DFT results

crystal & space group & system & functional & remark & m_e* [mₑ] \\
\hline
ordered ZnS₀.₅Se₀.₅ & P3m1, no. 156 & - & PW91 & - & 0.14 \\
YScInN3 & C2/m & - & MS2 & - & 0.40 \\
monoclinic ZrO₂ & - & (010) plane strained biaxially by +0.8% & rev-vdW-DF2 & doubtful & 1.74 \\
Sn₃CdO₄ & C2/m, no. 12 & - & LDA & - & 0.51 \\